{"formula": "Fe13Ni3", "sg": "No. 38", "xc": "DFT (r2SCAN)", "density [g/cm³]": 8.07, "decomposition energy ΔEd (compound minus competing phases) [meV/atom]": 15, "cohesive energy of the solid [eV atom⁻¹]": 4.70, "DOS at EF [per eV per atom]": 0.67}
{"formula": "MnScSi", "sg": "No. 62", "xc": "DFT (r2SCAN)", "density [g/cm³]": 4.28, "decomposition energy ΔEd (compound minus competing phases) [meV/atom]": -35, "cohesive energy of the solid [eV atom⁻¹]": 4.65, "DOS at EF [per eV per atom]": 0.61, "experimental value": "MnScSi (Fe2P type, P-62m): density 4.44 g/cm³ (X-ray density, X-ray diffraction)"}
{"formula": "Ruddlesden-Popper F7K3Mn2", "xc": "r2SCAN+U+rVV10", "density [g/cm³]": 3.22, "decomposition energy ΔEd (compound minus competing phases) [meV/atom]": 2}
{"formula": "ordered Cd0.2Zn0.8Se", "sg": "No. 82", "xc": "r2SCAN+rVV10", "density [g/cm³]": 5.43, "decomposition energy ΔEd (compound minus competing phases) [meV/atom]": 4, "cohesive energy of the solid [eV atom⁻¹]": 2.95}
{"formula": "O29W10", "sg": "No. 10", "xc": "r2SCAN+U", "density [g/cm³]": 7.08, "decomposition energy ΔEd (compound minus competing phases) [meV/atom]": 8, "DOS at EF [per eV per atom]": 0.09, "experimental value": "density 7.15 g/cm³ (β-tungsten oxide (WO2.9), monoclinic)"}
{"formula": "I3LiPb", "sg": "No. 11", "xc": "r2SCAN+rVV10", "density [g/cm³]": 5.12, "decomposition energy ΔEd (compound minus competing phases) [meV/atom]": 19, "cohesive energy of the solid [eV atom⁻¹]": 2.78}
{"formula": "C4RuSc3", "sg": "No. 71", "xc": "DFT-PBEsol", "density [g/cm³]": 5.25, "decomposition energy ΔEd (compound minus competing phases) [meV/atom]": -125, "DOS at EF [per eV per atom]": 0.36}
{"formula": "ordered Bi2Sn0.25Ge1.75Se5", "sg": "No. 156", "xc": "DFT (LDA)", "density [g/cm³]": 7.25, "decomposition energy ΔEd (compound minus competing phases) [meV/atom]": 11, "DOS at EF [per eV per atom]": 0.00}